Task: estimate the MACE-MPA-0 (machine-learned potential) result for Pb substituting for Sr in Sr2CaInN [P4/mmm] (1 in 16).
Answer: substitutional energy 0.49 eV

Task: estimate the rev-vdW-DF2 result for the point defect Zn$_{Pt}$ in Mo$_{5}$NbPt$_{2}$ [P$\bar{4}$m2, #115] (1 in 8) (remark: doubtful: it includes the strain energy of another functional's geometry).
Answer: substitutional energy 0.68 eV

Q: What does PET-OMat-S (machine-learned potential) give for the point defect Al$_{Ge}$ (next to 3 Cu and 6 Sc) in CuGeSc [P31m, #157] (1 in 9)?
A: The substitutional energy is 1.19 eV.

Q: What does SevenNet-l3i5 (machine-learned potential) give for the point defect Al$_{Ga}$ (8-fold site) in Ga$_{3}$MgNi$_{4}$ [R$\bar{3}$m, #166] (1 in 12)?
A: The substitutional energy is -0.57 eV.